DFT results

At the GGA-PBEsol level, the (11-20) surface of ZrWC₂ (space group P-6m2, No. 187) (4.6 Å slab) shows a work function of 3.66 eV.
According to rev-vdW-DF2, the (001) surface of eta-AuSn₄ (space group Ccce, No. 68) (13.3 Å slab) has a work function of 4.43 eV.
At the GGA-PBEsol level, the (110) surface of CsRb₃ (space group Fm-3m, No. 225) (16.0 Å slab) shows a work function of 2.24 eV.
At the GGA-PBEsol level, the (100) surface of MoSiO₄ (space group Cmmm, No. 65) (12.7 Å slab) shows a work function of 5.81 eV.
At the r²SCAN+rVV10 level, the (010) surface of AgGaSeTe (space group Cm, No. 8) (5.9 Å slab) (remark: doubtful: the cells may differ in a second way, such as a distortion that only some of them made, so their differences needn't come from the stated change) shows a work function of 4.75 eV.
At the r²SCAN level, the (001) surface of IrCoGeSi (space group P2₁, No. 4) (14.3 Å slab) shows a work function of 4.58 eV.
At the r²SCAN level, the (11-20) surface of TaMoCN (space group P3m1, No. 156) (7.3 Å slab) shows a work function of 3.80 eV.
According to WC, the (110) surface of rock-salt LuS (11.3 Å slab) has a work function of 2.60 eV.
At the GGA-PBE level, a (100) film of ZrTiSi2 (about 8 Å thick (on the ordered crystal's own axes), with Hf for the outermost Ti) shows a work function of 3.56 eV.
According to r²SCAN, the (100) surface of Mg₂Cu₂SnSb (space group Pmn2₁, No. 31) (4.3 Å slab) (remark: doubtful: the k-mesh, or the interpolation on it, may be too coarse) has a work function of 4.22 eV.
At the DFT-LDA level, a sheet of VSnS4 (space group C2/m) (1 layer) shows a work function of 6.07 eV.
According to DFT-LDA, a (001)-oriented film of RuCoSi₂ (approx. thickness 9 Å, Ni instead of the outermost Ru) has a work function of 4.88 eV.
At the GGA-PBE level, a (110)-oriented film of IrCuAl₂ (approx. thickness 8 Å, Pt instead of the outermost Al) shows a work function of 5.10 eV.
At the r²SCAN level, the (11-20) surface of NiAs-type CrSb (4.0 Å slab) shows a work function of 5.42 eV.
At the GGA-PBEsol level, the (10-10) surface of Cd₃SSe₂ (space group P-3m1, No. 164) (10.2 Å slab) shows a work function of 4.49 eV.
At the GGA-PBE level, the (001) surface of NbPdSi (space group Pnma, No. 62) (7.5 Å slab) shows a work function of 4.25 eV.
At the DFT-LDA level, a free-standing 2D crystal of FeS (space group P4/nmm, No. 129) (1-layer-thick film) shows a work function of 4.76 eV.
According to GGA-PBEsol, a (11-20)-oriented film of CaAlSi (film thickness ~10 Å, plane indexed on the ordered lattice, Ba replacing the outermost Ca atoms) has a work function of 3.17 eV.
At the r²SCAN+rVV10 level, the (100) surface of YCo₂Ge₂ (space group I4/mmm, No. 139) (3.9 Å slab) shows a work function of 4.36 eV.
According to GGA-PBE, neutral tellurium on the bismuth site in a sheet of BiSbTe₃ (supercell size: 35 atoms) has a work function of 4.23 eV.
According to r²SCAN, the (11-20) surface of TiNbAlC (space group P6₃mc, No. 186) (6.2 Å slab) has a work function of 3.31 eV.
At the PBE+D3(BJ) level, a free-standing 2D crystal of HfZrAs₂Br₂ (space group P2/m, No. 10) (2L) shows a work function of 4.85 eV.
According to DFT-LDA, a free-standing 2D crystal of TaSSe (space group P6₃mc, No. 186) (3L) (remark: doubtful) has a work function of 5.96 eV.
At the PBE+SOC level, the (001) surface of B1 SnC (9.5 Å slab) shows a work function of 4.11 eV.
At the PBEsol+D3 level, substitutional germanium on the gallium site in a sheet of InGaSSe (1 out of 9) shows a work function of 4.80 eV.
According to GGA-PBEsol, the (110) surface of fluorite-type PtGa₂ (space group Fm-3m, No. 225) (10.5 Å slab) has a work function of 4.60 eV.
At the GGA-PBE level, the (110) surface of AuGaAl (space group F-43m, No. 216) (10.8 Å slab) shows a work function of 4.46 eV.
At the revPBE level, a (111)-oriented film of Ag (approx. thickness 12 Å, Au instead of the outermost Ag) shows a work function of 4.78 eV.
According to GGA-PBE, the (001) surface of Ca₂Ag₇ (space group Cmcm, No. 63) (21.4 Å slab) has a work function of 3.92 eV.
According to GGA-PBE, the (11-20) surface of PbGe₃ (space group P3m1, No. 156) (10.5 Å slab) has a work function of 4.26 eV.
At the HSE level, substitutional cadmium on the indium site in a sheet of InGaO₂ (25% Cd substitution) (remark: doubtful) shows a work function of 4.05 eV.
According to GGA-PBE, the (100) surface of Co₂HfSi₂ (space group I4/mmm, No. 139) (7.5 Å slab) has a work function of 4.58 eV.